With r2SCAN, we obtain for F on O's site next to Mg on Si's site in α-quartz SiO2 (P3221) (charge -1) a Bader charge of O (one atom 4.6 Å from the defect's centre) of -1.62 e. Calculations on a surface O atom (bonded to 2 Al, and to B of the adsorbate; 2.0 Å below the adsorbate-free surface's top heavy atom) beside intact adsorbed BF3 on non-crystalline Al$_{2}$O$_{3}$ carrying 7.2 fluorine atoms per nm² of surface (coverage 0.90 per nm²) with r2SCAN on r2SCAN+rVV10 geometries (remark: one small patch, and a learned potential made the glass; the surface is metastable, as it has a lower form; a bond of the surface opens) yield a Bader charge of O (ground state) of -1.64 e and a Bader charge of O (with the core hole, counting its charge) of -0.93 e. With r2SCAN, we obtain for Al on Hf's site next to Al on Hf's site in monoclinic HfO2 (P21/c) (charge 0) a Bader charge of O (mean over 2 atoms 0.7 Å from the defect's centre) of -0.81 e, a Bader charge of O (mean over 2 atoms 2.7 Å from the defect's centre) of -1.40 e, a Bader charge of O (mean over 2 atoms 2.8 Å from the defect's centre) of -1.43 e, a Bader charge of O (mean over 2 atoms 3.0 Å from the defect's centre) of -1.37 e, a Bader charge of O (mean over 2 atoms 3.3 Å from the defect's centre) of -1.39 e and a Bader charge of Hf (one atom 3.3 Å from the defect's centre) of 2.61 e.